First-principles data

Calculations on SrCu<sub>2</sub>O<sub>2</sub> (strontium copper oxide) (I4<sub>1</sub>/amd, No. 141) ((110) biaxial strain, ε = +0.5%) with rigid-ion Morse (force field) (remark: doubtful: it relaxed to a cell whose proportions differ from the given one's by over 8%) yield a strain energy of 0.275 meV/atom and a half-trace of the in-plane stress tensor (compression negative) of 0.640 GPa.

With DFT (PBEsol), we obtain for BaS (barium sulphide) (P6<sub>3</sub>/mmc, No. 194) ([0001], [11-20] shear strain component = +6.75%) a strain energy of 11.83 meV/atom and a shearing stress (τ) of 1.771 GPa.

With SevenNet-0 (machine-learned potential), we obtain for Ge5Se7 (C2/m) (+3% uniaxial strain along [100]) a strain energy of 1.826 meV/atom and a σ (uniaxial, tension positive) of 0.611 GPa.

Calculations on HfTi<sub>3</sub>O<sub>8</sub> (hafnium titanium oxide) (Cm, No. 8) ((001) biaxial strain, ε = -2%) with DFT (r2SCAN) yield a strain energy of 9.050 meV/atom and a half-trace of the in-plane stress tensor (compression negative) of -5.746 GPa.